Q: What does SevenNet-l3i5 (machine-learned potential) give for La4Ni4FeRu3Al8 (I-42m)?
A: The energy of formation is -0.5 eV/atom.

Task: estimate the r2SCAN meta-GGA result for YSc2GaO (Cmcm).
Answer: energy of formation -1.6 eV/atom

Task: estimate the MS-PBEl result for orthorhombic CaNbO3 (remark: doubtful: it includes the strain energy of another functional's geometry).
Answer: energy of formation -2.8 eV/atom

Q: What does DFT (PBEsol) give for CoNi2Cu3Al6 (Cmmm)?
A: The energy of formation is -0.5 eV/atom.

Task: estimate the HSE06 hybrid DFT result for InAlTe3 (Cc).
Answer: energy of formation -0.5 eV/atom

Task: estimate the DFT (PBEsol) result for Li2TiN2 (P-3m1).
Answer: energy of formation -1.2 eV/atom

Q: What does r2SCAN meta-GGA give for Mn3FePt4Ni5 (Cm) (remark: not the ground state)?
A: The energy of formation is -0.3 eV/atom.

Q: What does PET-OMat-S (machine-learned potential) give for stannite CuZn2InS4 (I-42m)?
A: The energy of formation is -0.7 eV/atom.